Calculated properties

r²SCAN run on cubic ZrC (Fm-3m), Pt diffusion by exchange with a vacancy, replacing carbon, with a carbon-site vacancy as its partner finished: Bader charge on Pt at the saddle point = -1.28 e, magnetic moment of Pt at the transition state = 0 μ_B, relaxation volume at the saddle point = 24.9 Å³, shortest Pt–C separation in the transition-state geometry = 2.12 angstrom, shortest Pt–Zr separation in the transition-state geometry = 2.55 angstrom